DFT results

wurtzite zinc oxide, Ce substituting for Zn (Ce(Zn)), direction-averaged, q = +2, n_def = 1e20 cm⁻³, carrier-phonon scattering not included by r2SCAN + T-matrix and Boltzmann transport (remark: this method missed its lab check on dopants that give free carriers; the defect's scattering is probably a little low) -> drop in κ_lat at room temperature 53 %, 1/κ_defective − 1/κ_pristine at room temperature 24 m K/kW